Calculated properties

Compound; Space group; Case; Functional; Remark; Result
triclinic Sb8Se3S9; P-1, #2; N incorporated on the Se sublattice (N_Se), site 2i at 0.27 0.3 0.29; r2SCAN+rVV10 with HSE06 band edges; further charges may be stable; "(1-/1+) transition level above the valence band 0.15 eV; (1-/1+) transition level below the conduction band 1.53 eV"
monoclinic C4H2Cl2N4O2; C2/c, #15; S incorporated on the O sublattice (S_O), site 8f at 0.02 0.16 0.08; r2SCAN+rVV10 with HSE06 band edges; further charges may be stable; "(0/1+) donor level above the valence band 0.16 eV; (0/1+) donor level below the conduction band 3.34 eV"
monoclinic InAgTeSe(010) surface; Cc, #9; outermost layer Ag, subsurface InTeSe; r2SCAN+rVV10; -; vertical relaxation of surface silver (negative towards the centre of the slab) -0.83 Å
tetragonal In4Ba9(110) surface; I4/m, #87; outermost layer a half-occupied layer of Ba, subsurface Ba and In; DFT (r2SCAN); -; electron work function 2.23 eV
monoclinic Fe7Ca2O11(001) surface; C2/m, #12; outermost layer a half-occupied layer of O, subsurface Fe and O, from the bulk band edges; hybrid DFT (HSE06); -; electron affinity χ 3.54 eV
orthorhombic SrSnO3; Pnma; Sr vacancy; r2SCAN with HSE06 band edges; -; "(1+/2+) double donor level above the valence band 0.61 eV; (1+/2+) double donor level below the conduction band 2.93 eV; (2-/1-) double acceptor level above the valence band 1.32 eV; (2-/1-) double acceptor level below the conduction band 2.21 eV"
cubic AuNi4Tm(100) surface; F-43m, #216; outermost layer Au, subsurface 2 Ni and, on the other side, outermost layer 2 Ni, subsurface Tm; DFT (r2SCAN); -; "γ_avg 2.09 J/m2; half the trace of the mean surface stress tensor (tensile positive) 1.4 N/m"
WO2Cl2; Pmc21; Se on Cl's site; r2SCAN+rVV10 with HSE06 band edges; further charges may be stable; "(1-/0) acceptor level above the valence band 2.28 eV; (1-/0) acceptor level below the conduction band 0.92 eV"
2H-AlN; -; vacancy on the N sublattice adjacent to Mg incorporated on the Al sublattice (V_N–Mg_Al); DFT (r2SCAN); -; "E_b (isolated defects minus complex) for Mg_Al[1-] + V_N[3+] → (Mg_Al–V_N)[2+] 2.11 eV; E_b (isolated defects minus complex) for Mg_Al[1-] + V_N[2+] → (Mg_Al–V_N)[1+] 1.73 eV; E_b (isolated defects minus complex) for Mg_Al[1-] + V_N[1+] → (Mg_Al–V_N)[0] 1.19 eV; E_b (isolated defects minus complex) for Mg_Al[1-] + V_N[0] → (Mg_Al–V_N)[1-] 0.57 eV; E_b (isolated defects minus complex) for Mg_Al[1-] + V_N[1-] → (Mg_Al–V_N)[2-] -0.06 eV"
rhombohedral CoBa2B6O12(01-12) surface; R-3, #148; outermost layer O (out of BO), subsurface Ba, B (out of BO) and O, from the bulk band edges; hybrid DFT (HSE06); -; ionization potential (IP) 6.30 eV
rhombohedral ZrY2CaO6; R3, #146; interstitial H atom (H_i); hybrid DFT (HSE06); -; "(1-/1+) transition level above the valence band 4.06 eV; (1-/1+) transition level below the conduction band 2.17 eV"
Nb2O2F3; C2/c; (001) surface, ending in F over O, from the bulk band edges; hybrid DFT (HSE06); -; electron affinity χ 3.41 eV